Simulation summary

| Crystal | Symmetry | Method | Result |
|---|---|---|---|
| CsHS | P4mm | DFT (LDA) | depth of absorption at 30.4 nm by TDDFT 130.7 nm; depth of absorption at 58.4 nm by TDDFT 13.6 nm; reflectance at 30.4 nm by TDDFT 0.30 %; reflectance at 58.4 nm by TDDFT 8.6 %; depth of absorption at 30.4 nm over that at 58.4 nm 9.6 |
| MoTc3Al2B4 | No. 38 | DFT (LDA) | depth of absorption at 30.4 nm by TDDFT 15.9 nm; depth of absorption at 58.4 nm by TDDFT 7.4 nm; reflectance at 30.4 nm by TDDFT 0.69 %; reflectance at 58.4 nm by TDDFT 33.9 % |